DFT results

formula	space group	system	functional	remark	result	lab value
Pd$_2$Si	P$\bar{6}$2m	unsupported (10$\bar{1}$0) film with a thickness of 1.12 nm, made, slab of 14 atomic layers cleaved to leave Pd 0.34 Å above the underlying Si plane on each face	r2SCAN	this method missed its lab check on elements' work functions	workfunction ϕ 4.71 eV	-
gas-phase reaction TeH → Te + H	-	-	a collision-limit estimate on CCSD(T)//PBE0-D3(BJ)	not checked against measurements; spin-orbit coupling is treated only roughly	upper bound on log10(k∞/s⁻¹) at 200 °C -15.0; upper bound on log10(k∞/s⁻¹) at 300 °C -9.8; upper bound on log10(k∞/s⁻¹) at 400 °C -6.1	-
GaAs (F-43m) with a substitutional tellurium concentration of 1.4×10²¹ cm⁻³ (6.25% of the arsenic sublattice)	-	without spin-orbit coupling, periodic arrangement of neutral dopant atoms, undoped bulk r2SCAN cell dimensions	HSE06 on r²SCAN geometries	not checked against measurements	valence-band shift ΔE$_v$ relative to the undoped crystal, aligned at the host cores -0.080 eV; VBM spectral weight 99 %; Te contribution to the valence band maximum 6.0 %; energy shift of the bottom of the conduction band on doping, with the cores of the host atoms lined up -0.025 eV; spectral weight P$_{Km}$(k) of the conduction band edge state 94 %; atom-projected weight of Te at the conduction band edge E$_C$ 1.6 %	-
bare RuAl(110)	-	C atom (bonded to 3 H and N) of intact adsorbed HNEtMe, coverage 1.00 per nm²	r²SCAN ΔSCF on r²SCAN+rVV10 geometries	its lab check passed, but had no case like this	BE(C 1s) relative to the Fermi edge with single-line experimental calibration 285.78 eV	-
gas-phase CrO$_2$H$_2$ fragmenting into CrO$_2$H and atomic hydrogen	-	-	CCSD(T)//ωB97X-D3(BJ)	not checked against measurements; some of this molecule's thresholds have a large triples correction	energy required to break the bond at T = 0 K 2.42 eV	-
L12 Al$_3$Li	-	-	r2SCAN	-	lattice constant a 4.001 Å	a = 4.01 Å (δ' (L1_2), precipitate in Al-Li alloys)
amorphous InGaZnO_x (In/Ga/Zn molar ratio 1/4/1)	-	Ga atom (neighbours O at 1.83, 1.88 and 1.95 Å; H at 1.57 and 1.98 Å; nearest metal Zn at 3.02 Å; 1.57 Å from the defect) at an O vacancy holding two H (charge 0; as two H on metals; the missing O was bonded to 3 Ga; nearest metals Ga at 1.8 Å, Ga at 2.0 Å, Ga at 2.4 Å, Ga at 2.8 Å and Zn at 3.2 Å)	LAK ΔSCF on r²SCAN geometries	not checked against measurements; a learned potential made the glass	Ga 2p core-level shift (CLS) from the mean Ga binding energy in the pristine film -0.14 eV	-
amorphous In-Ga-Zn oxide (In:Ga:Zn = 3:1:1)	-	O atom (bonded to 2 In, 1 Ga and 1 Zn; 3.46 Å from the defect) at an O vacancy (charge 0; the missing O was bonded to 2 In and 2 Zn; nearest metals In at 1.7 Å, Zn at 2.1 Å, In at 2.2 Å, Zn at 2.6 Å and Ga at 3.2 Å)	HSE06 on r²SCAN geometries	such values missed their lab check; a learned potential made the glass	C_Q(¹⁷O) -2.52 MHz	-
the reaction Al(C2H5)(CH3O)* → Al(C2H5)* + CH3O* on Al-terminated Al3Ta(110)	-	-	RPBE//rev-vdW-DF2	the saddle has no imaginary mode on a rigid slab	E$_{TS}$ − E$_{IS}$, with the adsorbed reactant as initial state 0.60 eV	-
amorphous InGaZnO4 (cooled at 3 K/ps)	-	Ga atom (with a share of the trapped electrons; neighbours O at 1.84, 1.89 and 1.90 Å; nearest metal In at 2.60 Å; 2.03 Å from the defect) at an O vacancy holding one H (charge -1; as H on metal; the missing O was bonded to 1 Ga and 3 Zn; nearest metals Zn at 2.0 Å, Ga at 2.0 Å, In at 2.1 Å, Zn at 2.8 Å and Ga at 2.9 Å)	r2SCAN	a learned potential made the glass; metals trap two of the electrons, and in HSE06 such forms are almost never as stable as charge +1	change in s-orbital occupation in the atomic sphere relative to the same atom in the defect-free structure 0.08	-
reaction CCHCHCHC* → CHCHCHC* + C* on Ni/Si-terminated NiSi(010) (axes b < a < c)	-	-	optB88-vdW//rev-vdW-DF2	the same calculation in rev-vdW-DF2 missed its lab check; the surface itself rearranges	E$_{TS}$ − E$_{IS}$, with the adsorbed reactant as initial state 1.53 eV	-
amorphous In-Zn oxide (In:Zn = 1:3)	-	O atom (bonded to 1 In and 3 Zn; 3.01 Å from the defect) at an O vacancy holding two H (charge +2; as one H on metal and a hydroxyl; the missing O was bonded to 2 In and 2 Zn; nearest metals Zn at 1.8 Å, Zn at 2.3 Å, In at 2.5 Å, In at 2.6 Å and Zn at 2.8 Å)	r2SCAN	not checked against measurements; a learned potential made the glass; without the cell's charged background, about 0.2 eV higher per unit of positive charge; with the core hole its sign may differ	O 1s binding energy shift without final-state effects, relative to the O average in the defect-free film 0.03 eV; initial-state ΔBE(O 1s) vs. the same atom without the defect 0.11 eV	-
the reaction CH3I* → CH3* + I* on Mo(321)	-	-	harmonic transition-state theory on rev-vdW-DF2	this method missed its lab check on barriers	log10 of the forward rate coefficient in s⁻¹ at 200 °C 11.8; log10 of the forward rate coefficient in s⁻¹ at 300 °C 11.9; log10 of the forward rate coefficient in s⁻¹ at 400 °C 12.0; 300 °C reverse rate constant per site at unit coverages, log10(k/s⁻¹) -8.8; log10 of the reactive sticking coefficient at 300 °C 0.0	-
gaseous hydridodimethylaluminium (AlHMe2)	-	Al atom (bonded to H and 2 C), isolated molecule	HSE06 ΔSCF on r²SCAN+rVV10 geometries	its lab check passed, but lacked some of these elements	XPS chemical shift of Al 2p3/2 vs. Al bonded to 3 Cl in AlCl$_3$(g) -2.88 eV	-
Al(C$_2$H$_5$)F(ads) → Al(C$_2$H$_5$)(ads) + F(ads) on RhAl(110) with mixed Al/Rh termination	-	-	optB88-vdW//rev-vdW-DF2	this method puts whole depositions too far uphill	reaction energy E$_{rxn}$, non-interacting separate adsorbates 0.72 eV	-
W solute at the fcc Rh Σ5 (001) twist grain boundary	-	areal solute density 1/0.72 nm⁻²	RPBE	only its sign in r2SCAN was checked against measurements	Rice-Wang embrittlement energy per solute atom, signed negative for embrittlers and positive for cohesion enhancers, solute at its lowest-energy site on either fracture surface -0.22 eV	-
the aqueous cleavage of the Si-O bond of SiF3-OSi(NH2)3 (a cluster model of silicon oxynitride) by HF2⁻	-	3 further explicit waters, etchant at 1 mol/L, associative path	LC-ωPBE-D3(BJ)/SMD//B3LYP-D4	this method missed its lab check	Gibbs free energy change at 25 °C on going from the separated reactants to transition state 4 (breaking of the Si-O bond) -16.7 kJ mol⁻¹; Gibbs free energy of the fourth intermediate (adduct) relative to the separated reactants at 25 °C -37.9 kJ mol⁻¹; Gibbs energy of the fifth transition state relative to the separated reactants (Si-F forms, 25 °C) -21.5 kJ/mol; Gibbs free energy at 25 °C of adduct intermediate Int5 referenced to the infinitely separated reactants -67.1 kJ mol⁻¹; Gibbs energy of the sixth transition state relative to the separated reactants (4 H transfers, 25 °C) -17.6 kJ/mol; ΔG(isolated reactants → adduct IM6) at 25 °C -34.6 kJ mol⁻¹	-
pristine (0001) facet of β-phase Si$_3$N$_4$	-	F atom (in F4W; bonded to W; one of 3 alike) of reacted WF6 (split into F4W (on N and Si) and 2 × F (on Si)), adsorption density 0.67 nm⁻²	r²SCAN ΔSCF on r²SCAN+rVV10 geometries	not checked against measurements; the surface is metastable, as it has a lower form; other products may be lower	initial-state contribution to the F 1s core-level shift relative to F bonded to W in gas-phase WF$_6$ 0.43 eV	-
aminated (001) surface of monoclinic HfO$_2$, with 3.8 bridging NH$_2$ and 3.8 bridging OH per nm²	-	etch step *Hf + *OH + HF(g) + H2O(g) → *Hf-F + H2O(g) + H2O(g) (HF turning OH into H2O, with H2O as the proton's relay), 1.06 nm² slab cell	transition-state theory on ωB97M-V//r²SCAN+rVV10	not checked against measurements; a barrierless path may exist; the products lie above the transition state; the surface is metastable, as it has a lower form	log10 of the rate coefficient in s⁻¹ for crossing the activation barrier from the adsorbed state, 25 °C 10.3; log10 of the rate coefficient in s⁻¹ for crossing the activation barrier from the adsorbed state, 250 °C 11.1; log10 of the rate coefficient in s⁻¹ for crossing the activation barrier from the adsorbed state, 600 °C 11.5	-
gaseous TiEtCl	-	name: chloro(ethyl)titanium	ωB97M-V without VV10//ωB97X-D3(BJ)	-	magnitude of the dipole moment 4.37 D	-
a 4-atom Ru cluster on bare IrO2(110)	-	lowest heaped or upright form	r²SCAN+rVV10	the thin slab distorts	shortest intracluster Ru–Ru distance 2.30 Å; nearest-neighbour distance to surface O 2.01 Å; Σq_Bader over the cluster atoms 1.66 e; m$_s$ of the cluster (Hirshfeld, net) 5.4 Bohr magnetons; metal–support adhesion energy of the whole cluster, with the free cluster held in its adsorbed shape (positive if bound) 10.41 eV	-
gas-phase reaction WO2Cl → WOCl + O	-	-	a collision-limit estimate on ωB97M-V//PBE0-D3(BJ) with Lindemann falloff	not checked against measurements	log10 of an upper bound on the rate constant in s⁻¹ at 300 °C, in 100 Pa of N$_2$ -46.3	-
O vacancy holding two H in amorphous In-Zn oxide (In:Zn = 5:1)	-	site mean	HISS	a learned potential made the glass; not checked against measurements; a larger cell would probably lower r2SCAN's barrier at some sites	lowest single-step E$_a$ (2 M–H → M–H + O–H, q = 0) 1.30 eV	-
anatase TiO$_2$(001) without adsorbates	-	etch step CH3F(g) → CH3 (on 1 O) + F (on 1 Ti) (CH3F breaking its C-F bond), 1.28 nm² slab cell	r²SCAN+rVV10	not checked against measurements; a higher saddle may lie on the way; the saddle covers only a later part of the step; the saddle covers only part of the step	E$_a$,rev 3.11 eV	-